formula  symmetry  case  functional  remark  result
N in place of one Rh atom 4.3 Å below the Al/Rh-terminated RhAl(110) surface  -  N relaxes off the site  rev-vdW-DF2  -  height of the nitrogen atom over the uppermost atoms of the pristine surface -3.44 Å; N displacement from the ideal lattice site 1.25 Å; distance from the nitrogen atom to its nearest aluminum neighbor 1.97 Å; distance from the nitrogen atom to its nearest rhodium neighbor 2.09 Å; net charge on nitrogen (Bader partitioning) -2.03 e; maximum relaxation distance of any host atom 0.38 Å
tetragonal (P42/nmc) HfO2 with Mn on 9.38% of the cation sites and compensating vacancies on 4.69% of the O sites  -  stress-free, one quasi-random Hf29Mn3O61 cell  DFT-LDA  the same calculation in r2SCAN+rVV10 missed its lab check; the tetragonal cell is distorted, and is tetragonal only on average  average clamped static dielectric constant 25.3; smallest principal component of the clamped static dielectric tensor 24.0; middle principal static relative permittivity at fixed strain 25.0; highest principal static k value at fixed strain 26.9
InGaZnO4  P2/m  Sn on Ga's site next to a vacancy of Zn, Ga and Zn ordered in rows, charge 0, spin 1/2, about C1 symmetry, nucleus: O with 3 In at 2.20 to 2.22 Å, with the most spin  r²SCAN on HSE06 geometries  this charge is never the stable one; in a test radical the isotropic part was over 25% off the all-electron value  ¹⁷O Fermi contact term -72.8 MHz; uniaxial hyperfine constant b of the oxygen-17 nucleus (A∥ = a + 2b) -99.6 MHz
ferroelectric orthorhombic HfO2  -  point defect O_i, charge -1, spin 1/2, about C1 symmetry, nucleus: O with 1 O at 2.00 Å and 4 Hf at 2.07 to 2.88 Å, part of the defect and with the most spin  HSE06 hybrid DFT  this charge is never the stable one; the electron may be partly the host's own  ¹⁷O Fermi contact term -64.3 MHz; uniaxial hyperfine constant b of the oxygen-17 nucleus (A∥ = a + 2b) -90.9 MHz; CQ(¹⁷O) -8.32 MHz; quadrupole asymmetry parameter 0.21; spin density integrated over the atom's Voronoi cell 0.553 electrons; l = 0 projected spin population in the atom's PAW sphere 0.012 electrons
inward diffusion of H at the stepped Mo(321) surface  -  the most weakly bound atom of an adsorbed layer of 10.8 H atoms/nm² (6 per cell), with the others left on the surface, from its most stable site on the surface to that up to 2.15 Å deep  BEEF-vdW on rescaled rev-vdW-DF2 geometries  not checked against measurements; a lower route may have been missed  overall activation barrier Ea (not ZPE-corrected) 1.33 eV
IrO2⁻ + F dissociation channel of electron attachment to an isolated IrO2F molecule  -  -  r²SCAN-D4//ωB97X-D3(BJ)  not checked against measurements  thermodynamic threshold energy at 0 K 0.92 eV
Si  -  vanadium interstitial, charge 0, spin 5/2, about Td symmetry, nucleus: Si with 4 Si at 2.31 to 2.41 Å and 1 V at 2.49 Å, 2.49 Å from the atom with the most spin, mean of 4 alike  DD-PBE0 on HSE06 geometries  the ground state is unsure; the isotropic part lacks core polarization  ²⁹Si Fermi contact term 4.83 MHz; anisotropic HF interaction constant b for ²⁹Si (defined by A∥ = a + 2b) 1.06 MHz
Pt(CH3)Cp adsorbed on Si-terminated PtSi(011) (axes b < a < c)  -  -  r²SCAN+rVV10//rev-vdW-DF2  the same calculation in rev-vdW-DF2 missed its lab check; the surface itself rearranges  formation energy E_f with respect to solid platinum and gaseous CH4 and H2 5.98 eV
surface step WBr5* + Al* → WBr4* + AlBr* on the (110) face of tungsten  -  -  r²SCAN+rVV10//rev-vdW-DF2  this method puts whole depositions too far uphill  energy change of the surface reaction, each species adsorbed on its own -0.84 eV
wurtzite Ga0.75Sc0.25N with compensating vacancies on 2.08% of the cation sites and compensating vacancies on 2.08% of the N sites  -  stress-free, one quasi-random Ga35Sc12N47 cell, uniform polarization reversal through the layered hexagonal structure  r²SCAN+rVV10  -  transition-state cell volume normalized per cation site 23.14 Å³; c/a at the transition state 1.342; theoretical band gap (at the transition state) 1.1 eV
gas-phase dissociative ionization e⁻ + ZnEtI → ZnEt + I⁺ + 2 e⁻  -  -  r²SCAN-D4//ωB97X-D3(BJ)  not checked against measurements  thermodynamic threshold energy at 0 K 13.79 eV
orthorhombic ScSi  Cmcm  (111) slab, outer planes as cut: Sc/Sc/Si/Si at depths of 0.0/0.6/0.7/2.5 Å, axes: 4.0 × 9.9 × 3.7 Å  r²SCAN+rVV10//rev-vdW-DF2  not checked against measurements  surface energy σ (at mid-range chemical potentials) 2.3 J m⁻²
the gas-phase dissociative ionization e⁻ + MoCl3(NCMe) → MoCl3 + MeCN⁺ + 2 e⁻  -  NCMe: acetonitrile  r²SCAN-D4//ωB97X-D3(BJ)  not checked against measurements  thermodynamic threshold energy at 0 K 12.53 eV
epitaxial Al0.25Ga0.75As on GaAs(001) with no misfit strain relaxation  -  mean line of the regular As atoms inside the GaAs in a stack  HSE06 ΔSCF  one small model of the interface; the alloy is an ordered stand-in  As 3d core-level shift vs. AsH3 gas (solid BE from the GaAs VBM, gas BE from the vacuum level) -8.40 eV
amorphous indium gallium zinc oxide with an atomic ratio of In:Ga:Zn = 2:3:1  -  In atom (neighbours O at 2.10, 2.13, 2.15, 2.20 and 2.33 Å; nearest metal Ga at 3.14 Å; 2.56 Å from the defect) at an O vacancy (charge +1; the missing O was bonded to 2 In and 1 Ga; nearest metals Ga at 1.6 Å, In at 2.5 Å, In at 2.6 Å, Zn at 2.9 Å and Ga at 2.9 Å)  LAK on r²SCAN geometries  a learned potential made the glass; this form is never the stable one in HSE06  site-projected s spin magnetisation (PAW sphere) 0.018 electrons; l = 1 projected spin population in the atom's PAW augmentation sphere 0.020 electrons; d contribution to the atomic spin moment inside the PAW sphere 0.010 electrons
reaction of the silicon oxynitride model cluster Si(NHSiH3)(OSiH3)(OH)-OSiH3 with H3PO4 in water to break the Si–O bond  -  3 additional explicit water molecules, 1 M etchant, associative mechanism  LC-ωPBE-D3(BJ)/SMD//B3LYP-D4  this method missed its lab check  relative Gibbs energy of the pre-reactive complex (25 °C, separated reactants as zero) 29.5 kJ mol⁻¹; relative free energy ΔG of the adduct IM1 at 25 °C (separated reactants taken as zero) -4.5 kJ mol⁻¹; Gibbs free energy of the second intermediate (adduct) relative to the separated reactants at 25 °C 54.5 kJ mol⁻¹; free energy of the third transition state (Si-O bond breaking) with respect to the isolated reactants at 25 °C 65.2 kJ mol⁻¹; Gibbs free energy change from the separated reactants to the product complex at 25 °C 25.2 kJ mol⁻¹
borophosphosilicate glass (BPSG) with 3 B and 2 P atoms per 14 Si atoms (Si28B6P4O75 cell)  -  reaction P=O + NH3 → P(NH2)-OH of one molecule with one P=O bond, lowest of all such bonds tested  PBE0-D3(BJ) on r²SCAN+rVV10 geometries  the same calculation in r2SCAN+rVV10 missed its lab check on reaction energies; the glass is a bond-switching model  E(product) − E(empty glass) − E(free molecule) -0.24 eV
Al6Re  Cmcm  Al on Re's site  RPBE + defect scattering theory  not checked against measurements; only the initial slope, as a whole at.% may add far less; may not be converged with the cell's size  direction-averaged residual resistivity per atomic percent in the dilute limit 162 μΩ cm per at.%
hydrogenated amorphous silicon nitride (SiN:H) with 20% H (modelled as Si44N62H26)  -  reaction Si-N + H2 → Si-H + H-N of one molecule with one Si-N bond, at one 1.78 Å bond picked for a low product, with the attacked Si bonded to 4 N, and the leaving N to 3 Si at angles of 124° and 124° to the bond, in the product  r²SCAN+rVV10  the glass is a bond-switching model  Bader charge on the attacked Si atom 2.96 e; Bader charge of the leaving nitrogen -1.96 e; QTAIM charge of the molecule's attacking H atom -0.65 e; Bader effective charge of the H atom that undergoes transfer 0.42 e
N dangling bond (backed by three Ga) near the interface of Si3N4 on the polar faces of Al0.25Ga0.75N  -  0.9 Å into the Al0.25Ga0.75N from interface 2, the N face, (000-1), of Al0.25Ga0.75N against Si3N4, total charge 0, reaction: N• + H2 → N-H + H  HISS  one path at one site in one model; the released atom ends up bonded, not free; not checked against measurements  ΔETS vs. DB⁰ + H2(g) 0.85 eV; relative energy of the final state (zero: separated neutral dangling bond and H2 gas molecule) -0.35 eV; reaction energy for infinitely separated reactants and products -0.29 eV
Al(111) (clean surface)  -  Cl atom (in Cl3Hf; bonded to Hf; one of 3 alike) of the adsorbed product of the step HfCl4 → HfCl3* + Cl*, adsorbed at an areal density of 0.91/nm²  RPBE ΔSCF on r²SCAN+rVV10 geometries  its lab check passed, but had no case like this; the product may have lower forms  binding energy Eb of the chlorine 2p3/2 level with respect to the Fermi energy after calibration to one experimental line 198.81 eV
GaN  -  V_Ga–F_i pair, charge -1, spin 1/2, about C1 symmetry, nucleus: Ga with 4 N at 1.94 to 1.95 Å, 4.69 Å from the atom with the most spin  HSE06 hybrid DFT  -  CQ(⁶⁹Ga) 2.45 MHz; quadrupole asymmetry parameter 0.51; spin density integrated over the atom's Voronoi cell 0.003 electrons; l = 0 projected spin population in the atom's PAW sphere 0.001 electrons; local p-channel spin population (PAW-sphere projection) 0.003 electrons; integrated d spin density inside the atomic PAW sphere 0.001 electrons
(032) TB in C54 TiSi2  -  in the a<b<c setting  r²SCAN + Landauer transport  this method missed its lab check on pure metals' clean boundaries  specific resistance (resistance × area) 1.84 fΩ m²; mean reflection coefficient for electrons 53.2 %; area-normalized Landauer conductance 0.2891 ×10¹⁵ S/m²
Ga–Sb bond cleavage in GaCl2(H2O)-SbH2 (a cluster model of GaSb) by HBr in aqueous solution  -  direct mechanism without adduct formation, not the lowest-energy route found, 3 extra explicit waters, 1 mol L⁻¹ pre-associated etchant  LC-ωPBE-D3(BJ)/SMD//B3LYP-D4  this method missed its lab check; a structure keeps a stray imaginary mode; the vibrations don't confirm a saddle; the metal has fewer neighbors than in many solids, so may react far more easily than its film; the metal may hold too few waters; ωB97M-V's barriers on metals are below measured ones  largest free energy barrier at 25 °C measured from the reactants or any preceding minimum 69.3 kJ mol⁻¹
Ni substituting for Mo at the (112)[1-10] symmetric tilt grain boundary in C11b MoSi2  -  4.89 solute atoms per nm²  r²SCAN + Landauer transport  this method missed its lab check on pure metals' clean boundaries; the solute changed the boundary's structure; may not be converged; sensitive to the cell, as the crystal has few channels  impurity-induced excess boundary resistance (resistance × area) 31.8 fΩ m²; specific resistance (resistance × area) 46.7 fΩ m²; mean reflection coefficient for electrons 85.9 %; area-normalized Landauer conductance 0.01840 ×10¹⁵ S/m²
amorphous Ga2O3  -  Ga atom (bonded to 4 O; 3.74 Å from the defect) at an O vacancy (charge 0; the missing O was bonded to 3 Ga; nearest metals Ga at 1.3 Å, Ga at 1.7 Å, Ga at 2.4 Å, Ga at 3.3 Å and Ga at 3.7 Å)  HSE06 on r²SCAN geometries  such values missed their lab check; a learned potential made the glass; the sign means little, as η is near 1  ⁷¹Ga QCC (C_Q) -21.8 MHz
amorphous Al2O3 with 7.2 OH per nm²  -  surface Al atom (bonded to 4 O, and to N of the adsorbate; 1.7 Å below the adsorbate-free surface's top heavy atom) beside intact adsorbed Al(NMe2)3, coverage 0.90 per nm²  HSE06 ΔSCF on r²SCAN+rVV10 geometries  its lab check passed, but had no case like this; one small patch, and a learned potential made the glass; the surface is metastable, as it has a lower form; at best metastable, as a reacted form is lower; a bond of the surface opens  Al 2p3/2 BE shift from the substrate signal 0.25 eV
Al(CH3)2ClF(ads) → Al(CH3)2F(ads) + Cl(ads) on Al-terminated Al3Ti(110)  -  -  RPBE//rev-vdW-DF2  -  activation barrier relative to the adsorbed reactant 0.64 eV
4H-SiC  P63mc  interstitial Ti, 4H polytype, charge +2, spin 1, about C3v symmetry, nucleus: C with 4 Si at 1.85 to 1.89 Å, 3.96 Å from the atom with the most spin, mean of 3 alike  HSE06 hybrid DFT  -  smallest-magnitude principal component of the carbon-13 HFC tensor 6.72 MHz; intermediate-magnitude principal value of the ¹³C hyperfine tensor 6.77 MHz; largest-magnitude principal value of the ¹³C hyperfine tensor 8.87 MHz; core-polarization correction to the ¹³C Fermi-contact hyperfine coupling -0.39 MHz
the gas-phase dissociative ionization e⁻ + MgH(vinyl) → Mg(vinyl)⁺ + H + 2 e⁻  -  -  ωB97M-V//ωB97X-D3(BJ)  not checked against measurements  thermodynamic threshold energy at 0 K 9.68 eV
second intermediate in the aqueous cleavage of the Si-Ge bond of Si(GeH3)F2-GeH3 (a cluster model of SiGe) by water  -  3 further explicit waters, in pure water, associative path; at this point: with the bond broken and a new group on the center  B3LYP-D4/C-PCM  -  Si–Ge(leaving group) distance 4.384 Å; Si–O distance to the incoming group 1.617 Å; ∠(new ligand–central atom–leaving group) 34 degrees
amorphous Ga-Zn oxide (Ga:Zn = 1:5)  -  Zn atom (bonded to 3 O and 1 H; to 4 O without the defect; 1.76 Å from the defect) at interstitial H (charge -1; as H on metal; nearest metals Zn at 1.7 Å, Zn at 1.8 Å, Zn at 2.6 Å, Zn at 3.3 Å and Zn at 3.3 Å)  LAK on r²SCAN geometries  such values missed their lab check; a learned potential made the glass; usually not the lowest form at this charge  ⁶⁷Zn quadrupolar coupling constant C_Q -22.4 MHz